{"compound": "(110)-oriented Sc5RhAu4 surface", "space_group": "P4/mmm", "system": "slab thickness = 9.4 Å", "method": "HSE06", "theoretical band gap [eV]": 0.00}